First-principles data

Task: estimate the DFT (r2SCAN) result for ordered RbSr0.5Ca0.5As0.5P0.5 (space group #6) (superlattice period 2 + 2).
Answer: calculated electronic band gap 1.63 eV

Task: estimate the hybrid DFT (HSE06) result for RhAuIn4 (space group P4/mmm).
Answer: electronic DOS in a window of about ±0.4 eV centered on the Fermi energy 0.360 states/eV per atom

Task: estimate the DFT (r2SCAN) result for ordered MnAl0.5In0.25Ga0.25 (space group #123) (superlattice period 1 + 1) (remark: doubtful).
Answer: E_form -0.16 eV per atom

Task: estimate the MS-PBEl result for ZrTiIr4Cu2 (space group P4/mmm) (1 + 1 superlattice) (remark: doubtful: it includes the strain energy of another functional's geometry).
Answer: E_form -0.53 eV per atom

Q: What does SevenNet-0 (machine-learned potential) give for Ir2Co3Ni3 (space group #25) (superlattice period 1 + 1)?
A: The G_VRH is 60.86 GPa, the Young's modulus (Voigt–Reuss–Hill average) is 165.0 GPa, the Voigt-Reuss-Hill Poisson ratio ν_VRH is 0.355, the longitudinal sound speed in the polycrystalline material is 4.576 km s⁻¹, the transverse elastic wave velocity in the polycrystal is 2.168 km s⁻¹ and the Θ_D (elastic) is 318.8 K.

Q: What does MACE-MPA-0 (machine-learned potential) give for ordered CaCoSn0.5Si0.5 (space group #11) (superlattice period 2 + 2)?
A: The G_VRH is 29.87 GPa, the Young's modulus (Voigt–Reuss–Hill average) is 75.88 GPa, the Voigt-Reuss-Hill Poisson ratio ν_VRH is 0.270, the longitudinal sound speed in the polycrystalline material is 4.489 km s⁻¹, the transverse elastic wave velocity in the polycrystal is 2.518 km s⁻¹ and the Θ_D (elastic) is 306.1 K.

Task: estimate the EV93 result for O1-NiO2 (space group P-3m1).
Answer: m_e* 0.87 m_e

Q: What does TM give for NbAsP (space group #13) (superlattice period 2 + 2)?
A: The V/N is 16.7 Å³ per atom.

Q: What does hybrid DFT (HSE06) give for M'-GdTaO4?
A: The maximum atom-resolved spin moment is 6.843 Bohr magnetons.

Q: What does DFT (PBEsol) give for PtGaSi (space group #129)?
A: The E_form is -0.58 eV per atom.

Task: estimate the DFT (r2SCAN) result for HfPd2Cu (space group #123).
Answer: electronic DOS in a window of about ±0.4 eV centered on the Fermi energy 0.773 states/eV per atom

Task: estimate the DFT (r2SCAN) result for CoVS3 (space group #11).
Answer: V/N 15.1 Å³ per atom

Q: What does GW (G0W0@r2SCAN) give for an ultrathin sheet of CaMgSbI?
A: The calculated electronic band gap is 2.89 eV.

Q: What does HLE17 give for La2Se3 (space group #11)?
A: The strong-absorption onset (α = 10 μm⁻¹) is 1.522 eV, the 589 nm reflectivity is 27.89 %, the refractive index n (λ = 589 nm) is 2.731, the imaginary refractive index (589 nm) is 1.109, the refractive index n (λ = 193 nm) is 2.078 and the imaginary refractive index (193 nm) is 1.915.

Q: What does SevenNet-0 (machine-learned potential) give for Cr3Cu (space group #223)?
A: The E_form is 0.12 eV per atom.

Q: What does PET-OMat-S (machine-learned potential) give for Ir2GaSn (space group P-6m2)?
A: The single-crystal elastic constant C44 is 93.64 GPa, the largest normal-mode wavenumber at the simulation cell's Brillouin-zone center is 187.4 cm-1, the Voigt-Reuss-Hill Poisson ratio ν_VRH is 0.362, the longitudinal sound speed in the polycrystalline material is 4.063 km s⁻¹, the transverse elastic wave velocity in the polycrystal is 1.890 km s⁻¹ and the Θ_D (elastic) is 240.2 K.